Cu7Ga (#10) was studied in PET-OMAD-S (machine-learned potential), where its volume equals 11.7 Å³ per atom.

HfTlAlP2 (#115) was studied in PET-OMAD-S (machine-learned potential), where its volume equals 24.3 Å³ per atom.